Computed values

formula	symmetry	case	method	result
MgNb2Ru3	P4/mmm	-	DFT-r2SCAN	σ_abs/V for a small spherical nanoparticle in water at λ = 400–700 nm 7.6 μm²/μm³; σ_abs/V for a small spherical nanoparticle in water at λ = 700–1350 nm 2.9 μm²/μm³
CsCrSn2Br8	P-1	-	r2SCAN+U+rVV10	E above hull 22 meV atom⁻¹; calculated density 4.45 g cm⁻³; spin-orbit-corrected formation energy per atom -1.089 eV/atom
CsLi2TlBr6	P1	-	r2SCAN+rVV10 shifted to the HSE06 gap	calculated optical absorption onset relative to Eg 0.06 eV; direct-transition absorption onset at α = 10 × 10⁴ cm⁻¹ 2.92 eV; α_direct at λ = 589 nm 0.00 per μm; η_max of an ideal 0.5 μm thick solar cell (direct transitions only) 11.9 %
SrPbF4	P4/mmm	-	DFT-r2SCAN	effective hole mass parallel to the ab plane 5.2 m₀; hole effective mass along c 2.1 m₀
Ca2Cu2Ga	Immm	-	DFT-r2SCAN	orbital-resolved DOS at EF for Ca 3d (eV⁻¹ per Ca atom) 0.36; orbital-resolved DOS at EF for Cu 3d (eV⁻¹ per Cu atom) 0.094; orbital-resolved DOS at EF for Ga 4s (eV⁻¹ per Ga atom) 0.026; orbital-resolved DOS at EF for Ga 4p (eV⁻¹ per Ga atom) 0.73
CaLaNi2Al4	Amm2	-	DFT-r2SCAN	unscreened plasma frequency 3.58 eV; vF,rms 3.96 ×10⁵ m/s; product of electrical resistivity ρ and carrier mean free path λ 16.7 ×10⁻¹⁶ Ω m²; smallest principal plasma frequency 3.24 eV; Drude plasma energy (maximum over directions) 4.16 eV; product of resistivity and electron mean free path along the most favourable axis 13.2 ×10⁻¹⁶ Ω m²
BaSrPt8B2	P6/mmm	-	DFT-r2SCAN	interband contribution to ε2 at 3 eV 13; interband contribution to ε2 at 5 eV 5.5
KBiSnI6	P312	119Sn Mössbauer spectroscopy	r2SCAN+rVV10	tin isomer shift referenced to SnO2 or CaSnO3 4.08 mm/s; quadrupole splitting ΔEQ of Sn 0.00 mm/s; EFG Vzz (Sn) 0.056 ×10²¹ V/m²; EFG asymmetry parameter η at the Sn site 0.00
Sc2TiGaC	P4/mmm	-	DFT-r2SCAN	ΔEf -0.7 eV/atom
BaPbO3	Imma	-	DFT-r2SCAN	energy offset between the first and second valence bands 0.01 eV
CrMnFeGa	I-4m2	-	DFT-r2SCAN	DOS(EF) 0.77 per eV per atom
Sc2GeAs	Cmcm	-	DFT-r2SCAN	interband contribution to ε2 at 0.5 eV 20; interband contribution to ε2 at 0.75 eV 18; interband contribution to ε2 at 1 eV 16; interband contribution to ε2 at 1.25 eV 15; interband contribution to ε2 at 1.5 eV 16; interband contribution to ε2 at 2 eV 13
MnTiO4	I-4m2	-	r2SCAN+U	Bader partial charge averaged over Mn sites 2.06 e; Bader partial charge averaged over Ti sites 2.41 e; Bader partial charge averaged over O sites -1.12 e
MgSnF4	Cmc21	-	DFT-r2SCAN	calculated direct band gap deformation potential ∂Eg,dir/∂ln V 1.59 eV; bulk modulus of elasticity 42.4 GPa
Np5Ge4	P63/mcm	-	DFT-r2SCAN	atomic volume 23 A^3/atom
Sr2Rh3Cu	R-3m	-	DFT-r2SCAN	ρλ product along the least favorable axis 157 ×10⁻¹⁶ Ω m²